* ScSn3Si4 (Pm-3m), +0.75% biaxial strain in the (001) plane: PBE density of states within about 0.2 eV of the Fermi energy 0.616 states/eV per atom, elastic strain energy 1.002 meV per atom, mean in-plane stress σ$_∥$ (positive = tensile) 1.080 GPa
* InGaAl2Sb4 (P1), P1 order with 50% unlike pairs: PET-MAD-S 1.6 (machine-learned potential) energy relative to the Cm ordering with 46% unlike pairs 1.081 meV per atom
* Sn$_3$Ge$_4$Si$_5$ (P3m1, no. 156), (0001) biaxial strain, ε = -1.5%: HSE06 calculated bandgap 0.00 eV
* BiSbTe$_3$, 2D sheet: PET-OMAD-S (machine-learned potential) (remark: without LO-TO splitting) highest phonon wavenumber at q = 0 (without LO–TO splitting) 171 1/cm